Simulation summary

| Formula | Symmetry | System | Functional | Result |
|---|---|---|---|---|
| LuSF | R-3m | +3.38% shear strain between [0001] and [11-20] | PET-OMat-S (machine-learned potential) | energy relative to the unstrained cell 1.803 meV/atom; shear stress 0.940 GPa |
| Sr2ZnPBi | Cmc2_1 | pressure: 2 GPa | HSE | calculated smallest direct gap 0.366 eV |